Simulation summary

According to v2-sregTM, Cu2PtFe (P4mm, tetragonal) has a density of states within about 0.2 eV of the Fermi energy of 0.555 states/eV per atom, a mean Fermi speed of 4.802 10⁵ m/s, a spin polarization around the Fermi energy of -38.52 % and a maximum site-projected spin moment of 2.829 Bohr magnetons.

According to LDA, a sheet of CoO8Cl2 (R-3) (1 layer) has an E_vac − E_CBM of 7.13 eV.